DFT results

HfSnPt₂S₈ (C2/m, No. 12)
functional: rev-vdW-DF2
remark: doubtful: it includes the strain energy of another functional's geometry
energy of mixing from HfPtS4 and SnPtS4 in the P2/m structure: 24.96 meV/atom